Calculated properties

Task: estimate the DFT (r2SCAN) result for Ag6ZnF12 [R-3].
Answer: volume magnetization μ0M 0.17 T and spin polarization at the Fermi level -100 %

Task: estimate the r²SCAN+U+rVV10 result for (NH4)2TiF5 [Pnma].
Answer: volume magnetization μ0M 0.089 T

Task: estimate the DFT (r2SCAN) result for Ba4Zn3 [R-3m].
Answer: volume magnetization μ0M 0.007 T and spin polarization at the Fermi level 1 %

Task: estimate the DFT (r2SCAN) result for ZrTi6Ge4 [R-3m].
Answer: volume magnetization μ0M 0.22 T and spin polarization at the Fermi level -6 %

Q: What does DFT (r2SCAN) give for Li2Lu3Ge3 [Cmcm]?
A: The volume magnetization μ0M is 0.067 T and the spin polarization at the Fermi level is 9 %.

Task: estimate the DFT (r2SCAN) result for MnZn15 [P-6m2].
Answer: volume magnetization μ0M 0.18 T and spin polarization at the Fermi level -23 %

Task: estimate the r²SCAN+U result for SrMn3Cr4O12 [Im-3].
Answer: volume magnetization μ0M 1.34 T and spin polarization at the Fermi level 100 %

Q: What does DFT (r2SCAN) give for NiPdPtZn [I-4m2]?
A: The volume magnetization μ0M is 0.28 T and the spin polarization at the Fermi level is -69 %.

Task: estimate the r²SCAN+rVV10 result for Tl2PaSb2S6 [C2/m].
Answer: volume magnetization μ0M 0.038 T

Q: What does r²SCAN+U give for K3Ca2NpO6 [C2/m]?
A: The volume magnetization μ0M is 0.12 T.

Task: estimate the DFT (r2SCAN) result for Sc2PdAl3 [P63/mmc].
Answer: volume magnetization μ0M 0.11 T and spin polarization at the Fermi level 49 %

Q: What does r²SCAN+U+rVV10 give for KCo2RhCl8 [R-3]?
A: The volume magnetization μ0M is 0.25 T.

Task: estimate the r²SCAN+U result for V4O9 [Pnma].
Answer: volume magnetization μ0M 0.15 T and spin polarization at the Fermi level 100 %

Task: estimate the r²SCAN+U result for BiCr2IrO8 [Cmmm].
Answer: volume magnetization μ0M 0.35 T and spin polarization at the Fermi level 80 %

Task: estimate the r²SCAN+U result for KPbPuBr6 [P42nm].
Answer: volume magnetization μ0M 0.17 T

Q: What does DFT (r2SCAN) give for MnZn2 [I4/mmm]?
A: The volume magnetization μ0M is 1.03 T and the spin polarization at the Fermi level is -30 %.

Q: What does r²SCAN+rVV10 give for C22H24CuN4O4 [P-1]?
A: The volume magnetization μ0M is 0.023 T.

Q: What does r²SCAN+rVV10 give for SrAm2Se4 [I-42d]?
A: The volume magnetization μ0M is 0.79 T and the spin polarization at the Fermi level is 100 %.

In the lab, Co0.5Ni0.5 (alloy, fcc, Fm-3m) shows a saturation moment per atom of 1.173 μB (298 K).
Q: What does DFT (r2SCAN) give for CoNi [C2/m]?
A: The volume magnetization μ0M is 1.42 T and the spin polarization at the Fermi level is -69 %.

Q: What does DFT (r2SCAN) give for Co3Pt12Zn [P4/mmm]?
A: The volume magnetization μ0M is 0.45 T and the spin polarization at the Fermi level is -5 %.

Task: estimate the DFT (r2SCAN) result for Sc3Ni8Rh [R3m].
Answer: volume magnetization μ0M 0.19 T and spin polarization at the Fermi level -46 %

Task: estimate the DFT (r2SCAN) result for Y8CoAg2 [Cm].
Answer: volume magnetization μ0M 0.030 T and spin polarization at the Fermi level -4 %

Q: What does r²SCAN+U give for PbCoPtO6 [P-31c]?
A: The volume magnetization μ0M is 0.11 T and the spin polarization at the Fermi level is -94 %.

Task: estimate the r²SCAN+U result for SrMn(PO4)2 [P-1].
Answer: volume magnetization μ0M 0.23 T